{"formula": "Al2SbAs", "sg": "P-4m2", "case": "W on Al's site, an ordered alloy", "xc": "r²SCAN+rVV10 with HSE06 band edges", "zero-phonon line energy E_ZPL for capture of a hole by the defect with charge 0 [eV]": 0.91, "lattice reorganization energy λ (h⁺ capture, initial q = 0) [eV]": 0.20, "⟨ħω⟩ (h⁺ capture, initial q = 0) [meV]": 25, "S (Huang–Rhys, lower bound) for h⁺ capture at q = 0": 8.0, "ΔEb (classical, nonradiative hole capture, q = 0) [eV]": 0.62, "PL band width W(300 K) for hole capture by the 0 state [eV]": 0.25}